PET-OMat-S (machine-learned potential) gives In4Ga3P7 (R3m) an elastic constant C44 of 31.93 GPa, a Poisson's ratio (Hill average) of 0.264, a Vickers hardness (empirical estimate) of 5.425 GPa, a longitudinal speed of sound in a polycrystal of 5.066 km/s, a transverse speed of sound in a polycrystal of 2.868 km/s and an elastic Debye temperature of 329.0 K.